compound  symmetry  system  theory  result  experiment
zinc-blende ZnS(110) surface  -  5.7 Å thick  PBEsol  γ_surf 0.57 J m⁻²  -
TaNbP2  Cm  -  SevenNet-l3i5 (machine-learned potential)  volume per atom 16.0 Å³/atom  -
LiNbO3-type MgSiO3  -  -  PBE  directional harmonic mean hole mass ⟨1/m_h*⟩⁻¹ 1.815 m₀; VRH shear modulus G 136.6 GPa; E_VRH 337.8 GPa; elastic stiffness coefficient c11 441.4 GPa; elastic stiffness coefficient c12 148.3 GPa  MgSiO3 (bridgmanite, Pnma): shear modulus = 184.2 GPa; MgSiO3 (phase not stated): Young's modulus = 90 GPa (ceramic)
TiTaAl4  Imma  Ge substituting for Al (site 2 of 4), 1/16 substitution  PBE  substitution energy E_sub 0.41 eV  -